Simulation summary

Compound & Space group & Method & Hill shear modulus [GPa] & E$_{VRH}$ [GPa] & Maximum zone-centre phonon frequency ω$_{max}$ of the modelled cell [1/cm] & ν (Hill average) & Polycrystalline longitudinal elastic wave velocity v$_{l}$ [km s⁻¹] & Transverse acoustic velocity v$_{T}$ in polycrystalline form [km s⁻¹] \\
\hline
Y$_{8}$CoAu$_{2}$ & #12 & PET-OMat-S (machine-learned potential) & 19.74 & 52.76 & 172.3 & 0.336 & 3.471 & 1.725 \\